DFT results

| crystal | space group | system | theory | remark | result |
|---|---|---|---|---|---|
| YScF₆ | Fm3̄m | - | HSE06 hybrid DFT | - | atomic volume 18.4 A^3/atom |
| LaTlSe₂ | P6₃/mmc | - | PET-OMAD-S (machine-learned potential) | without LO-TO splitting | highest-frequency Γ mode without LO–TO splitting 158 cm^-1 |
| Ti2MoAl5 | I4/mmm | - | DFT (PBEsol) | - | bulk elastic modulus 132 GPa |
| HfPt₂S₄Se₂ | P3̄m1 | using the HfSn₂S₄Se₂ cell parameters | rVV10 | without LO-TO splitting | highest-frequency Γ mode without LO–TO splitting 296 cm^-1 |
| TiVSi2 | P2/m | - | r2SCAN meta-GGA | - | atomic volume 13.7 A^3/atom |
| Li2SrOsO6 | Fm-3m | - | DD-RSH-CAM | - | computed lowest direct bandgap 2.513 eV |
| chromium disilicide (CrSi₂) | Fddd | biaxial ε∥ = +2%, (001) plane | PET-OMat-S (machine-learned potential) | - | lowest q = 0 optical phonon frequency ν_opt (minus sign if imaginary) 177.9 cm^-1 |
| Ta2Pd3Ru3Si4 | I4/mmm | - | r2SCAN meta-GGA | - | density of states N(E) averaged over approximately EF ± 0.4 eV 0.617 states/eV per atom; highest Γ-point phonon frequency of the simulation cell 332.4 cm^-1; ΔH_mix relative to TaRu₃Si₂ (P4/mmm) and TaPd₃Si₂ (P4/mmm) 50.31 meV atom⁻¹ |